HSE06 on r2SCAN geometries predicts that a Zn atom (with a share of the trapped electrons; neighbours O at 1.95, 1.96 and 2.01 Å; nearest metal In at 2.77 Å; 2.07 Å from the defect) at an O vacancy (charge 0; the missing O was bonded to 2 In and 2 Zn; nearest metals In at 1.7 Å, Zn at 1.9 Å, Zn at 2.1 Å, In at 2.9 Å and Zn at 3.2 Å) in amorphous In-Zn-O with In:Zn = 1:5 (remark: such values missed their lab check; a learned potential made the glass; it may ionize in a larger cell) has an electric quadrupole interaction constant C_Q(⁶⁷Zn) of 12.4 MHz and an EFG tensor asymmetry of 0.40.
HSE06 on r2SCAN geometries gives a Zn atom (bonded to 4 O; 2.95 Å from the defect) at interstitial H (charge -1; as a hydroxyl; nearest metals Zn at 2.5 Å, In at 2.5 Å, Zn at 2.6 Å, In at 2.7 Å and Zn at 2.7 Å) in amorphous In-Zn-O with In:Zn = 1:3 (remark: such values missed their lab check; a learned potential made the glass; it may ionize in a larger cell; metals trap two of the electrons, and in HSE06 such forms are almost never as stable as charge +1) an electric quadrupole interaction constant C_Q(⁶⁷Zn) of 27.9 MHz.
DFT-r2SCAN predicts that a Zn atom (bonded to 5 O; 3.68 Å from the defect) at interstitial H (charge -1; as a hydroxyl; nearest metals Ga at 2.5 Å, In at 2.7 Å, In at 2.9 Å, In at 2.9 Å and In at 3.0 Å) in amorphous multicomponent oxide with In, Ga and Zn cations in a mole ratio of 3:2:1 (remark: such values missed their lab check; a learned potential made the glass; it may ionize in a larger cell; metals trap two of the electrons, and in HSE06 such forms are almost never as stable as charge +1; includes a lasting rearrangement of the glass; the sign means little, as η is near 1) has an electric quadrupole interaction constant C_Q(⁶⁷Zn) of 10.2 MHz and an EFG tensor asymmetry of 0.94.
DFT-r2SCAN predicts that a Zn atom (bonded to 3 O; 3.28 Å from the defect) at an O vacancy (charge +2; the missing O was bonded to 1 Ga and 3 Zn; nearest metals Zn at 2.3 Å, Zn at 2.8 Å, Zn at 3.3 Å, Zn at 3.3 Å and Zn at 3.6 Å) in amorphous Ga-Zn-O with Ga:Zn = 1:2 (remark: such values missed their lab check; a learned potential made the glass; includes a lasting rearrangement of the glass) has an electric quadrupole interaction constant C_Q(⁶⁷Zn) of 55.5 MHz and an EFG tensor asymmetry of 0.37.
DFT-r2SCAN gives a Zn atom (bonded to 4 O; 2.64 Å from the defect) at interstitial H (charge +1; as a hydroxyl; nearest metals Zn at 2.6 Å, Zn at 2.6 Å, Zn at 2.7 Å, Zn at 3.1 Å and Ga at 3.4 Å) in amorphous Ga-Zn oxide (Ga:Zn = 1:5) (remark: such values missed their lab check; a learned potential made the glass; includes a lasting rearrangement of the glass) an electric quadrupole interaction constant C_Q(⁶⁷Zn) of 29.0 MHz and an EFG tensor asymmetry of 0.73.
HSE06 on r2SCAN geometries gives a Zn atom (bonded to 4 O; 3.38 Å from the defect) at interstitial H (charge -1; as H on metal; nearest metals Zn at 1.6 Å, Zn at 1.8 Å, Ga at 2.5 Å, Zn at 3.1 Å and Zn at 3.3 Å) in amorphous multicomponent oxide with In, Ga and Zn cations in a mole ratio of 1:3:6 (remark: such values missed their lab check; a learned potential made the glass; usually not the lowest form at this charge) an electric quadrupole interaction constant C_Q(⁶⁷Zn) of 19.6 MHz.
HSE06 on r2SCAN geometries gives a Zn atom (bonded to 4 O at 1.89 to 2.04 Å) in amorphous In-Zn-O with In:Zn = 1:1 (quenched sample no. 7, free of defects) (remark: such values missed their lab check; a learned potential made the glass) an electric quadrupole interaction constant C_Q(⁶⁷Zn) of 19.6 MHz.
DFT-r2SCAN gives a Zn atom (bonded to 3 O; 3.14 Å from the defect) at an O vacancy holding one H (charge -1; as H on metal; the missing O was bonded to 2 In, 1 Ga and 1 Zn; nearest metals Ga at 2.1 Å, In at 2.2 Å, Zn at 2.2 Å, In at 2.4 Å and Zn at 3.2 Å) in amorphous multicomponent oxide with In, Ga and Zn cations in a mole ratio of 1:3:2 (remark: such values missed their lab check; a learned potential made the glass; it may ionize in a larger cell; metals trap two of the electrons, and in HSE06 such forms are almost never as stable as charge +1; the sign means little, as η is near 1) an electric quadrupole interaction constant C_Q(⁶⁷Zn) of 47.2 MHz and an EFG tensor asymmetry of 0.94.
LAK on r2SCAN geometries gives a Zn atom (bonded to 3 O and 1 H; to 4 O without the defect; 1.74 Å from the defect) at an O vacancy with one H 3.2 Å away (charge -1; as H on metal; the missing O was bonded to 1 In, 1 Ga and 2 Zn; the metals nearest to the vacant site are Ga at 1.5 Å, In at 1.9 Å, Zn at 2.2 Å, In at 3.0 Å and In at 3.6 Å) in amorphous In-Ga-Zn oxide (In:Ga:Zn = 2:1:2) (remark: such values missed their lab check; a learned potential made the glass; metals trap two of the electrons, and in HSE06 such forms are almost never as stable as charge +1) an electric quadrupole interaction constant C_Q(⁶⁷Zn) of 35.2 MHz.
HSE06 on r2SCAN geometries gives a Zn atom (bonded to 4 O at 1.97 to 2.05 Å) in amorphous multicomponent oxide with In, Ga and Zn cations in a mole ratio of 2:1:3 (quenched sample no. 5, free of defects) (remark: such values missed their lab check; a learned potential made the glass) an electric quadrupole interaction constant C_Q(⁶⁷Zn) of -10.8 MHz.
DFT-r2SCAN predicts that a Zn atom (bonded to 4 O; 2.97 Å from the defect) at interstitial H (charge -1; as a hydroxyl; nearest metals Zn at 2.3 Å, Zn at 2.4 Å, In at 2.8 Å, Zn at 3.0 Å and In at 3.0 Å) in amorphous In-Zn-O with In:Zn = 1:2 (remark: such values missed their lab check; a learned potential made the glass; it may ionize in a larger cell; metals trap two of the electrons, and in HSE06 such forms are almost never as stable as charge +1) has an electric quadrupole interaction constant C_Q(⁶⁷Zn) of 27.8 MHz and an EFG tensor asymmetry of 0.06.
DFT-r2SCAN gives a Zn atom (bonded to 4 O; 3.78 Å from the defect) at interstitial H (charge +1; as a hydroxyl; nearest metals Zn at 2.4 Å, Zn at 2.5 Å, Zn at 2.5 Å, In at 2.8 Å and Zn at 2.9 Å) in amorphous In-Zn-O with In:Zn = 2:1 (remark: such values missed their lab check; a learned potential made the glass) an electric quadrupole interaction constant C_Q(⁶⁷Zn) of 20.3 MHz and an EFG tensor asymmetry of 0.13.